GFN1-xTB (tight binding) gives rhombohedral In₃Ga₄P₇ (indium gallium phosphide) (space group R3m, #160) a compression modulus of 71 GPa.